{"compound": "Ge dangling bond back-bonded to three Ge atoms near the HfO2/Ge(001) interface", "system": "0.7 Å into the Ge from interface 2, the lower (001) face of Ge against HfO2, total charge 0, reaction: Ge-H + H2O → Ge-OH + H2", "method": "DFT-r2SCAN", "remark": "one path at one site in one model; may include a change elsewhere in the stack; not checked against measurements", "ΔE‡ (forward) [eV]": 1.39, "energy of the transition state relative to the final state [eV]": 1.65, "reaction energy, ΔE [eV]": -0.25}
{"compound": "Pd2Al3", "space_group": "P-3m1, No. 164", "system": "unsupported (10-10) film with a thickness of 3 nm, made, 25-atomic-layer slab, Al termination on both surfaces, 300 K, current ∥ [1-210], atomic-sphere projection", "method": "DFT-r2SCAN", "fraction of the ballistic conductance carried by layer 7 from the top (Al) [%]": 0.9, "relative contribution of atomic layer 8 from the top (aluminum and palladium) to the ballistic conductance [%]": 6.1, "relative contribution of atomic layer 9 from the top (aluminum and palladium) to the ballistic conductance [%]": 5.8, "fraction of the ballistic conductance carried by layer 10 from the top (Al) [%]": 0.9, "relative contribution of atomic layer 11 from the top (aluminum and palladium) to the ballistic conductance [%]": 5.9, "relative contribution of atomic layer 12 from the top (aluminum and palladium) to the ballistic conductance [%]": 6.2}
{"compound": "B interstitial defect near the interface between SiO2 and the underlying Si3N4", "system": "1.1 Å into the amorphous Si3N4 from interface 2, bonded to 1 N + 2 O at charge +3, bonded to 1 N + 1 O + 1 Si at charge -1, Fermi level at the VBM of amorphous Si3N4, against α-rhombohedral B", "method": "HISS", "remark": "one site in one model; includes a wider rearrangement of the stack; its rebonding leaves an atom further out short of a bond; not checked against measurements", "defect formation energy in charge state +3 [eV]": -3.33}
{"compound": "rutile GeO2 (P42/mnm) with Nb on 4.17% of the Ge sites (1.5×10²¹ cm⁻³)", "system": "periodic array of neutral dopants, at the undoped r2SCAN lattice, no spin-orbit coupling", "method": "TASK on r²SCAN geometries", "remark": "not checked against measurements", "band center of the majority-spin Nb d impurity band in the conduction band relative to E_VBM [eV]": 4.41, "low-energy edge of the majority-spin niobium d level in the conduction band, referenced to the valence band top [eV]": 4.22, "upper edge of the majority-spin Nb d band in the conduction band, above the VBM [eV]": 4.56, "filling fraction of the majority-spin Nb d state in the conduction band [%]": 0.0, "Nb contribution to the Nb d level in the conduction band, majority-spin channel [%]": 75}
{"compound": "amorphous InGaZnO4 with 6.9 OH per nm²", "system": "band of the O-H stretch of hydrogen-bonded OH bonded to Mo (one mode per cell) at the reacting site after the step O-MoO2Cl* + H2O → O-MoO2(OH)* + HCl (earlier: MoO2Cl2 binds at O-H and loses Cl as HCl), 1.2 nm² cell", "method": "r²SCAN+rVV10", "remark": "one small patch, and a learned potential made the glass; the product may have lower forms", "mean bond distance of the stretching bonds [Å]": 1.079, "longitudinal interatomic force constant (Cartesian IFC) of the bond [eV/Å²]": 12.2, "H-bond length d(H···O) [Å]": 1.37}
{"compound": "In-Ga-Zn oxide (amorphous, 3:1:2 metal atomic ratio)", "system": "Zn atom (bonded to 4 O; 3.74 Å from the defect) at an O vacancy with one H 2.1 Å away (charge -1; as H on metal; the missing O was bonded to 3 In; the metals nearest to the vacant site are In at 1.8 Å, In at 2.1 Å, In at 2.5 Å, In at 3.7 Å and In at 3.7 Å)", "method": "HSE06 on r²SCAN geometries", "remark": "such values missed their lab check; a learned potential made the glass; the structure isn't a minimum in HSE06; it may ionize in a larger cell; metals trap two of the electrons, and in HSE06 such forms are almost never as stable as charge +1", "⁶⁷Zn C_Q [MHz]": -31.6}
{"compound": "WH(CH3)5···BH2CH3 product complex formed by gas-phase ligand exchange between W(CH3)6 and BH3", "system": "spin-zero state", "method": "ωB97X-D3(BJ)", "molar entropy at 298 K and 1 bar referenced to the isolated reactants [J/(mol K)]": -162.4, "r_W–B (extra reactant–reactant bond) [Å]": 2.50, "W-B MBO (additional reactant–reactant bond)": 0.50, "r_W–H (extra reactant–reactant bond) [Å]": 1.89, "W-H MBO (additional reactant–reactant bond)": 0.43, "Hirshfeld partial charge summed over the first reactant's atoms [e]": 0.10}
{"compound": "the reaction Ir(C2H4)2(acac)* → Ir(C2H4)2* + acac* on Ir(111) precovered with 5.6 NH per nm²", "system": "1.61 nm² cell, acac: acetylacetonate", "method": "optB88-vdW//rev-vdW-DF2", "remark": "the same calculation in rev-vdW-DF2 missed its lab check on clean surfaces' barriers; the layer has a lower arrangement that the search missed; the search may have missed a lower arrangement of the layer", "reaction barrier measured from the adsorbed reactant [eV]": 0.47, "saddle-point energy with respect to the gaseous reactant [eV]": -0.94, "transition-state energy relative to that on the clean surface, both referenced to the gas phase [eV]": 1.08}
{"compound": "Al(acac)(CH3)2 adsorbed on Al/Cu-terminated η2-CuAl(001) (axes b < c < a)", "system": "acac: acetylacetonate", "method": "RPBE//rev-vdW-DF2", "remark": "the same calculation in rev-vdW-DF2 missed its lab check", "energy of adsorption (negative = exothermic) [eV]": -0.32, "ΔE_form (ref. Al(s), CH4(g), H2O(g), H2(g)) [eV]": 5.47}
{"compound": "gas-phase silylation Co(acac)2 + Si2H6 → Co(SiH3)(acac) + SiH3OC(CH3)(CHC(CH3)(O))", "system": "acac: acetylacetonate", "method": "transition-state theory with Eckart tunneling on PBE0-D3(BJ)//ωB97X-D3(BJ)", "remark": "not checked against measurements", "log₁₀[k∞(100 °C)/(cm³ molec⁻¹ s⁻¹)]": -31.2, "log₁₀[k∞(200 °C)/(cm³ molec⁻¹ s⁻¹)]": -27.7, "log₁₀[k∞(300 °C)/(cm³ molec⁻¹ s⁻¹)]": -25.4, "log₁₀[k∞(400 °C)/(cm³ molec⁻¹ s⁻¹)]": -23.8}
{"compound": "wurtzite AlN", "space_group": "P63mc", "system": "Ga on Al's site next to Ge on Al's site, charge 0, spin 1/2, about Cs symmetry, nucleus: N with 3 Al at 1.86 to 1.90 Å and 1 Ge at 1.97 Å, 1.97 Å from the atom with the most spin, mean of 2 alike", "method": "r²SCAN on HSE06 geometries", "remark": "this charge is never the stable one", "¹⁴N quadrupole coupling constant e²qQ/h [MHz]": 1.46, "spin-up minus spin-down electron count in the atom's Voronoi cell [electrons]": 0.148}
{"compound": "(001)-(2×1) surface of Ge, clean away from the reaction site", "system": "reaction SnH2* → Sn* + H2(g) (elimination from an adsorbed fragment; the group's H leaves with one of its own H atoms) bridging the two atoms of one dimer (Ge and Ge), 2.56 nm² surface cell", "method": "rev-vdW-DF2//r²SCAN+rVV10", "remark": "not checked against measurements; the surface rearranged as it relaxed", "net reaction energy to the desorbed, separated products [eV]": -0.32, "ΔE(ads. products), pre-desorption reaction energy [eV]": -0.38, "product desorption energy [eV]": 0.06}
{"compound": "elemental silver (Ag)", "space_group": "Fm-3m, No. 225", "system": "Cu_Ag at the 1/2⟨110⟩ edge dislocation, b = 1/2⟨110⟩, ξ ∥ ⟨112⟩, (111) glide plane, defect repeated periodically every 9.9 Å along the line", "method": "RPBE on PBEsol geometries", "remark": "the same calculation in r2SCAN missed its lab check", "defect–dislocation interaction energy, with attraction counted as positive [eV]": 0.13}
{"compound": "amorphous In-Ga-Zn oxide (In:Ga:Zn = 2:3:1)", "system": "O atom (bonded to 1 In and 2 Ga; 3.03 Å from the defect) at interstitial H (charge -1; as H on metal; nearest metals Zn at 1.6 Å, Zn at 1.8 Å, In at 2.6 Å, Ga at 3.1 Å and Ga at 3.4 Å)", "method": "HSE06 on r²SCAN geometries", "remark": "such values missed their lab check; a learned potential made the glass; usually not the lowest form at this charge; includes a lasting rearrangement of the glass", "C_Q(¹⁷O) [MHz]": 4.50}
{"compound": "gaseous AsMe2(SiMe3)", "system": "name: dimethyl(trimethylsilyl)arsine", "method": "r²SCAN-D4//ωB97X-D3(BJ)", "remark": "not checked against measurements", "ionization energy without geometry relaxation [eV]": 7.86, "adiabatic IP [eV]": 7.19}
{"compound": "Zn2SnO4 (P4122) with W/(W+Zn) = 3.12% (7.7×10²⁰ cm⁻³)", "system": "neutral dopant in a periodic supercell, site coordinated by 6 O, undoped r2SCAN lattice parameters, site symmetry 2, without SOC", "method": "DFT-r2SCAN", "remark": "not checked against measurements", "theoretical EC − EV of the undoped host [eV]": 2.006}
{"compound": "amorphous In-Zn oxide (In:Zn = 1:2)", "system": "O atom (bonded to 4 Zn at 1.92 to 2.20 Å), defect-free, quenched sample 3", "method": "r²SCAN with semicore states", "remark": "such values missed their lab check; a learned potential made the glass", "C_Q(¹⁷O) [MHz]": 2.16}
{"compound": "hafnium zirconate (HfZrO4)", "space_group": "Pc, No. 7", "system": "defect pair of a Ti dopant on a Hf site and a F dopant on an O site, polar orthorhombic phase, Hf and Zr in alternate (001) planes, charge +1, on the O site with 2 Hf at 2.04 to 2.13 Å and 1 Zr at 2.17 Å, atom: F with 1 Hf at 2.11 Å, 1 Zr at 2.27 Å, 1 Ti at 2.34 Å and 5 O at 2.45 to 2.71 Å, part of the defect", "method": "DFT-r2SCAN", "net Bader charge on F in the ground state [e]": -0.80}
{"compound": "clean Pt(111) surface", "system": "one impact of a neutral 4 eV Xe atom, projectile launched 45° from the normal, aimed to miss one top-layer platinum atom by 1.61 Å and another by 0.84 Å, 0 K substrate, depths taken from the highest host atom, negative above it", "method": "r²SCAN molecular dynamics", "remark": "one trajectory, not a mean", "r(projectile–nearest atom) at t = 142.4 fs [Å]": 2.31, "r(projectile–nearest atom) at t = 178.4 fs [Å]": 2.88, "r(projectile–nearest atom) at t = 244.4 fs [Å]": 3.14, "r(projectile–nearest atom) at t = 304.4 fs [Å]": 3.73, "r(projectile–nearest atom) at t = 334.4 fs [Å]": 4.07, "r(projectile–nearest atom) at t = 394.4 fs [Å]": 4.55}
{"compound": "carborundum (SiC)", "space_group": "P63mc, No. 186", "system": "cleavage along the (01-12) plane, 4H polytype, a corrugated cut whose sides interlock by 0.10 Å, with C outermost on one side and Si on the other", "method": "DFT-r2SCAN", "remark": "not checked against measurements; may depend on the slab's thickness", "ideal work of separation W_sep to create two unrelaxed surfaces [J m⁻²]": 8.92, "rigid W_sep per broken bond [eV]": 3.25}
{"compound": "wurtzite GaN with Be on 4.17% of the cation sites and Si on 4.17% of the cation sites", "system": "stress-free, one quasi-random Ga44Be2Si2N48 cell, uniform polarization reversal through the layered hexagonal structure", "method": "HSE06 on r²SCAN+rVV10 geometries", "remark": "not checked against measurements", "switching barrier Eb [meV per formula unit]": 483.3}
{"compound": "clean (100) surface of TiN", "system": "N atom (in C12H29N3Ta; bonded to 2 C and Ta) of the adsorbed product of the step Ta(NtBu)(NEt2)3 → Ta(NtBu)(NEt2)2* + NEt2*, coverage = 0.86/nm2", "method": "r²SCAN ΔSCF on r²SCAN+rVV10 geometries", "remark": "not checked against measurements; the product may have lower forms; the hole is probably overscreened in this small cell", "core-level N 1s binding-energy shift (relative to N bonded to 2 C and Ta in gaseous Ta(NtBu)(NEt2)3, after adding the adsorbate-free surface's work function) [eV]": -0.93, "final-state (screening) part of the N 1s shift (relative to N bonded to 2 C and Ta in gaseous Ta(NtBu)(NEt2)3, after adding the adsorbate-free surface's work function) [eV]": -1.73}
{"compound": "amorphous GaZnO_x (Ga/Zn = 1/1)", "system": "O atom (bonded to 2 Ga and 1 Zn; 3.11 Å from the defect) at interstitial H (charge +1; as a hydroxyl; nearest metals Zn at 2.4 Å, Zn at 2.4 Å, Zn at 2.6 Å, Ga at 2.7 Å and Zn at 2.7 Å)", "method": "LAK on r²SCAN geometries", "remark": "such values missed their lab check; a learned potential made the glass; includes a lasting rearrangement of the glass; the sign means little, as η is near 1", "C_Q(¹⁷O) [MHz]": 5.12}
{"compound": "unsupported 6-cation-layer (001) slab cleaved from ferroelectric o-ZrO2 (Pca21)", "system": "polar axis along c, 1×2 supercell, positive face with 2 added OH⁻ and negative face with 2 added H⁺, 1 substitutional La on Zr and 1 substitutional F on O per 53 Å² cell, dopants in the outermost cation plane on the positive side", "method": "PBEsol on r²SCAN+rVV10 geometries", "remark": "not checked against measurements", "lanthanum dissolution energy (hexagonal La2O3 + HF in, monoclinic ZrO2 + H2O out) [eV per La]": -2.047}
{"compound": "reaction SiH* → H* + Si* on Si-terminated Mo3Si(110) precovered with 14.8 Si per nm²", "system": "surface cell area 1.35 nm²", "method": "r²SCAN+rVV10//rev-vdW-DF2", "remark": "not checked against measurements; an adsorbed state may be short-lived; the surface itself rearranges; the layer has a lower arrangement that the search missed", "reaction energy for separately adsorbed reactants and products [eV]": 0.13}
{"compound": "elementary step SiH2Cl2* → SiH2Cl* + Cl* on the Cl-precovered (9.0 per nm²) Si-terminated CoSi2(111) surface", "system": "surface cell area 1.12 nm²", "method": "r²SCAN+rVV10//rev-vdW-DF2", "remark": "the same calculation in rev-vdW-DF2 missed its lab check on clean surfaces' barriers; the barrier may be too high, as the path starts above the reactants' lowest state; may include a further rebuilding of the surface", "saddle-point energy with respect to the gaseous reactant [eV]": 3.02}
{"compound": "the reaction Al(N(CH3)2)(CH3)* → Al(N(CH3)2)* + CH3* on Al-terminated D023-ZrAl3(110)", "method": "optB88-vdW//rev-vdW-DF2", "remark": "this method puts whole depositions too far uphill", "reaction energy for separately adsorbed reactants and products [eV]": 0.67}
{"compound": "bixbyite-structure Y2O3(111) fluorinated to 3.1 F per nm²", "system": "ligand transfer F* + TiCl4 → Cl* + TiFCl3, which hands Cl to a top Y atom (originally bonded to 3 O and 3 F), 1.94 nm² surface cell", "method": "r²SCAN+rVV10", "remark": "this method missed its lab check on barriers; the products lie above the transition state; the reagent may bind far more strongly at the surface's O; the saddle covers only part of the step", "intrinsic activation energy (relative to the adsorbed reactant) [eV]": 1.09}
{"compound": "alpha-quartz silicon dioxide", "system": "defect pair of a Zr dopant on a Si site and a S dopant on an O site, total spin moment of 0 μB in the +2 charge state and 1 μB in the +1 charge state, with a metastable structure in the +1 charge state", "method": "DD-r²SCAN", "remark": "it has rearranged away from the named sites; a lower electronic state was found; such values missed their lab check", "vertical emission energy for radiative electron capture at charge state +2 [eV]": 3.55, "vertical optical ionization energy, hole to the valence band, initial charge state +2 [eV]": 7.03}
{"compound": "copper dialuminide (CuAl2)", "space_group": "I4/mcm, No. 140", "system": "unsupported (100) film with a thickness of 0.8 nm, made, 8 atomic planes, both surfaces truncated at the Al plane 1.09 Å above the next Al plane, ordered array of 3.5 F adatoms per nm² on the upper surface, current in the [010] direction at 300 K", "method": "DFT-r2SCAN", "remark": "not checked against measurements", "conductance per unit width in the ballistic limit (Fermi energy shifted by -0.2 eV) [G₀/nm]": 6.79}
{"compound": "β-Si3N4(0001) with 6.0 NH2/nm² and 6.0 NH/nm²", "system": "band of the N-H stretch of weakly hydrogen-bonded NH bonded to two Si (one mode per cell) at the reacting site after the step Ru(chd)(CO)3 → Ru(chd)(CO)2* + CO (chd = 1,3-cyclohexadiene), cell area 1.5 nm²", "method": "DFT-PBEsol", "remark": "such values missed their lab check in r2SCAN+rVV10; the product may have lower forms", "harmonic frequency ω [cm-1]": 3328}
{"compound": "GaN", "space_group": "P63mc", "system": "ordered alloy with B on 1 of 8 Ga sites, wurtzite structure, neutral Ga7BN8 cell of symmetry P3m1, in tension along [0001], other stresses relaxed", "method": "DFT-r2SCAN", "d_min(B–N) at peak stress (neighbor pairs of the unstrained lattice) [Å]": 1.64, "maximum B–N bond length at peak stress (bonds as defined in the unstrained crystal) [Å]": 1.89, "d_min(Ga–N) at peak stress (neighbor pairs of the unstrained lattice) [Å]": 1.92, "maximum Ga–N bond length at peak stress (bonds as defined in the unstrained crystal) [Å]": 2.12}